First-principles data

[ωB97M-V//ωB97X-D3(BJ)] the reactant complex of the gas-phase abstraction Nb(CH3)3Cl2 + OH → Nb(CH2)(CH3)2Cl2 + H2O, doublet (remark: not checked against measurements): relative enthalpy at 298 K (vs. separated reactants) = -54.2 kJ mol⁻¹
[r²SCAN+rVV10 + harmonic transition-state theory] O vacancy in the interfacial region between an amorphous Al₂O₃ film and the SnO(001) substrate, 2.7 Å into the SnO from interface 1, total charge 0, reaction: the O vacancy + H2 → 2 H on its cations (remark: one path at one site in one model; only H's modes are counted; no tunnelling; not checked against measurements): factor by which the forward reaction is faster with hydrogen than with deuterium at 125 °C = 3.9, factor by which the forward reaction is faster with hydrogen than with deuterium at 400 °C = 2.7, kH/kD for the reverse reaction at 125 °C = 1.7, kH/kD for the reverse reaction at 400 °C = 1.5
[harmonic transition-state theory on rev-vdW-DF2] Al(CH₃)₂Cl* → Al(CH₃)₂* + Cl* on I-precovered, Al-terminated Al₃Ti(110) (6.4 I/nm²), simulation cell of 1.4 nm² in the surface plane (remark: this method missed its lab check on clean surfaces' barriers; the surface itself rearranges; the layer rearranges into a lower form than its reference; an adsorbed state may be short-lived; the layer has a lower arrangement that the search missed; the saddle has no imaginary mode on a rigid slab; counts from the reactant's rearranged layer; the top may be too high, as its layer is in a higher form than the reactant's; may be too fast, as any rise to the separated fragments isn't counted): log10 of the forward rate constant in s⁻¹ at 200 °C = 4.0, log10 of the forward rate constant in s⁻¹ at 300 °C = 5.4, log10 of the forward rate constant in s⁻¹ at 400 °C = 6.4
[LAK on r²SCAN geometries] a-Ga-Zn-O (cation ratio Ga:Zn = 2:1), Ga atom (bonded to 4 O; 3.98 Å from the defect) at an O vacancy holding one H (charge +1; as H on metal; the missing O was bonded to 2 Ga and 2 Zn; nearest metals Ga at 2.2 Å, Zn at 2.4 Å, Ga at 2.4 Å, Zn at 2.6 Å and Ga at 3.5 Å) (remark: such values missed their lab check; a learned potential made the glass; the sign means little, as η is near 1): ⁷¹Ga quadrupolar coupling constant C_Q = 18.1 MHz
[optB88-vdW//rev-vdW-DF2] SiI2CH3 adsorbed on Si/Ti-terminated C54-TiSi2(131) (axes a < b < c) (remark: the same calculation in rev-vdW-DF2 missed its lab check; some starts fell apart, so it may be short-lived): E_f (vs. CH₄(g), SiH₄(g), HI(g), H₂(g)) = -3.81 eV
[BEEF-vdW on rev-vdW-DF2 geometries] bare (11̄02)-oriented α-Al₂O₃ substrate, ordered monolayer of the phosphonic acid C4H11O3P (R-PO(OH)2 → RPO3H* + H*, R = butyl, H* on a surface anion), molecules packed at 2.74 per nm², 2 to a cell (remark: this kind of calculation missed its lab check; such changes were mostly too negative; protons moved, so the layer isn't quite the equation's product): surface-dipole contribution to the work function change on coating (vacuum-level step, no band bending) = -0.40 eV
[HSE06 (relaxed in HSE06)] hydrogen interstitial defect in a-In-Mg-O, In/Mg = 5/1 (remark: a learned potential made the glass; not checked against measurements; the RPA puts such levels lower in energy; some of its traps are shallow in r2SCAN, and may ionise in a larger cell): standard deviation of the (+1/-1) charge transition level over sites = 0.21 eV, σ[ε(+1/-1)] over sites, any downhill hops included for each charge state = 0.22 eV
[rev-vdW-DF2//r²SCAN+rVV10] FeF₃(011̄2), fivefold site, reaction Fe* + F* + Sn(acac)2(g) → Fe(acac)* + SnF(acac)(g) at a top Fe atom (originally bonded to 5 F), lateral cell area of 1.33 nm² (remark: not checked against measurements): reaction energy of the ligand's uptake = -1.12 eV
[ωB97M-V//r²SCAN+rVV10 with a CCSD(T) cluster correction] Si₀.₅Ge₀.₅(100) with Si–Ge dimers carrying OH on Si and H on Ge, on alternate sides of the row, etch step (*GeH)(*Si)2Si(OH) + H2O(g) → (*GeH)(*Si)Si(OH)2 + *SiH (H2O breaking the Si-Si back bond), Si site with starting neighbours O 1.66 Å, Si 2.35 Å, Si 2.37 Å, Ge 2.47 Å, cell area 1.22 nm² (remark: not checked against measurements; one random arrangement of the alloy): initial-state adsorption energy E_ads (negative values indicate binding) = -0.60 eV, E(product) − E(separated reactants) = -0.55 eV
[DFT-PBEsol] bare Mo(110), band of the Mo-O stretch of O bonded to C and three Mo (the higher in wavenumber of 2 such; one mode per cell) at the reacting site before the step OMe* + H* → MeOH (earlier: MeOH dissociates at a bond to H), 1.1 nm² cell: bond length averaged over the stretching bonds = 2.115 angstrom
[r²SCAN+rVV10] single Co adatom on Ru(0001) with 0.25 ML Ge substituted into the top layer (remark: this method missed its lab check on metal adatoms; the slab's magnetism may be an artefact; the added element's arrangement is assumed): energy change on adsorbing an isolated atom on the surface (negative if bound) = -3.600 eV
[HSE06 on r²SCAN geometries] amorphous In-Ga oxide (In:Ga = 3:1), H atom (neighbours In at 1.97 Å (which has 4 O), In at 2.01 Å (5 O), In at 2.40 Å (5 O); nearest O at 2.60 and 2.66 Å) at an O vacancy holding one H (charge -1; as H on metal; the missing O was bonded to 4 In; nearest metals In at 2.0 Å, In at 2.3 Å, In at 2.3 Å, In at 2.3 Å and In at 3.6 Å) (remark: such values missed their lab check, which had only other elements; a learned potential made the glass; it may ionize in a larger cell; metals trap two of the electrons, and in HSE06 such forms are almost never as stable as charge +1): ²H quadrupole coupling C_Q (eQV_zz/h) = 0.026 MHz, ηQ = 0.65